Simulation summary

Task: estimate the HSE06-D3(BJ)//r2SCAN+rVV10 result for the reaction SiH2Cl2(g) + NH2* → NH(SiH2Cl)* + HCl(g) (exchange with a surface group; the molecule's Si atom gives one of its own H atoms to the leaving group, and takes the surface's) at a surface Ga atom on GaN(0001) surface with spectator H adatoms away from the reaction site (3/4 ML H, with an H-terminated Ga neighbour, 1.05 nm² supercell) (remark: not checked against measurements; the surface rearranged as it relaxed).
Answer: binding energy before reaction (negative if bound) -0.84 eV

Task: estimate the RPBE//r2SCAN+rVV10 result for the reaction SnH4(g) → SnH3* + H* (dissociative adsorption; SnH3 goes to the Sn atom and H to the Ge atom) at the two atoms of one dimer (bare Ge and bare Sn) on clean Ge(001)-(2×1) (lateral cell area of 2.56 nm²) (remark: not checked against measurements).
Answer: binding energy before reaction (negative if bound) 0.03 eV and energy of reaction from isolated reactants to product, at the best site identified -0.93 eV

Q: What does r2SCAN+rVV10 give for the reaction BH3(g) → BH2* + H* (dissociative adsorption) at the two atoms of one dimer (bare Si and bare Si) on otherwise H-covered 3C-SiC(001)-2×1 (1.52 nm² cell) (remark: not checked against measurements)?
A: The binding energy before reaction (negative if bound) is -1.82 eV and the energy of the product relative to the separated reactants is -3.58 eV.

Q: What does r2SCAN+rVV10 give for the etch step (*Ge)SiH2Cl + H(g) → *Ge• + SiH3Cl(g) (H• breaking the last Si-Ge back bond, from the Si side) on H-terminated Ge(111) with one H per top-layer Ge atom (A = 1.25 nm² per surface cell) (remark: not checked against measurements)?
A: The initial-state adsorption energy E_ads (negative values indicate binding) is -0.05 eV, the reaction energy at infinite separation of both reactants and products is -1.14 eV, the final-state energy before desorption, relative to the separated reactants is -1.39 eV and the E_des(product) is 0.25 eV.